Calculated properties

r2SCAN run on U2SbN2 (100) in I4/mmm, thickness t = 3.8 Å finished: density of electronic states g(E) within roughly 0.2 eV on either side of the Fermi level = 0.480 states/eV per atom, spin polarization near the Fermi level = 69.49 %, largest on-site spin moment = 1.622 μ_B
HSE06 run on La3PtCu in C2/m, (010) surface, 6.1 Å film finished: density of electronic states g(E) within roughly 0.2 eV on either side of the Fermi level = 0.783 states/eV per atom
r2SCAN run on Sc5As4S (100) in I4/m, thickness t = 8.5 Å finished: density of electronic states g(E) within roughly 0.2 eV on either side of the Fermi level = 0.296 states/eV per atom
MS0 run on HfFeIrGa in F-43m, (110) surface, 8.7 Å film finished: density of electronic states g(E) within roughly 0.2 eV on either side of the Fermi level = 0.589 states/eV per atom, spin polarization near the Fermi level = -6.43 %, largest on-site spin moment = 2.452 μ_B
BLYP run on CaY4Pt5, (101) slab, ≈10-Å-thick layer, film plane {510} in the underlying cubic frame, outermost Pt exchanged for Au finished: density of electronic states g(E) within roughly 0.2 eV on either side of the Fermi level = 0.559 states/eV per atom
r2SCAN run on BaSi2 (10-11) in P6/mmm, thickness t = 14.5 Å finished: density of electronic states g(E) within roughly 0.2 eV on either side of the Fermi level = 0.375 states/eV per atom
HSE06 run on Hf2VC3 (110) in I4/mmm, thickness t = 6.7 Å finished: density of electronic states g(E) within roughly 0.2 eV on either side of the Fermi level = 0.234 states/eV per atom
r2SCAN run on NiZrGeAs (100) in P4/nmm, thickness t = 3.7 Å (remark: doubtful) finished: density of electronic states g(E) within roughly 0.2 eV on either side of the Fermi level = 0.483 states/eV per atom
SOGGA run on PdAu8Zn6 (0001) in R-3, thickness t = 10.6 Å (remark: doubtful) finished: density of electronic states g(E) within roughly 0.2 eV on either side of the Fermi level = 0.282 states/eV per atom
LDA run on Mg3Sc3Pd2Au (10-10) in P-62m, thickness t = 18.7 Å finished: density of electronic states g(E) within roughly 0.2 eV on either side of the Fermi level = 0.877 states/eV per atom
HSE06 run on ScNiC2 in P4/nmm finished: density of electronic states g(E) within roughly 0.2 eV on either side of the Fermi level = 0.284 states/eV per atom
HSE12 run on MgScIr2Ga2 (11-20) in P-3m1, thickness t = 8.7 Å (remark: doubtful) finished: density of electronic states g(E) within roughly 0.2 eV on either side of the Fermi level = 0.290 states/eV per atom
r2SCAN run on ZrTa3Al2C2 in P3m1, (11-20) surface, 6.2 Å film finished: density of electronic states g(E) within roughly 0.2 eV on either side of the Fermi level = 0.558 states/eV per atom
optB88-vdW run on Sc3Sb2Te, (010) slab, ≈12-Å-thick layer, film plane {110} in the underlying cubic frame, outermost Sb exchanged for Bi finished: density of electronic states g(E) within roughly 0.2 eV on either side of the Fermi level = 0.703 states/eV per atom
HSE06 run on ZrTaW2C4 in P21/m, (010) surface, 6.2 Å film finished: density of electronic states g(E) within roughly 0.2 eV on either side of the Fermi level = 0.223 states/eV per atom
HSE06 run on Fe2Ge, (110) slab, roughly 11 Å in thickness, outermost Fe sites occupied by Co finished: density of electronic states g(E) within roughly 0.2 eV on either side of the Fermi level = 0.295 states/eV per atom, spin polarization near the Fermi level = -12.48 %, largest on-site spin moment = 2.980 μ_B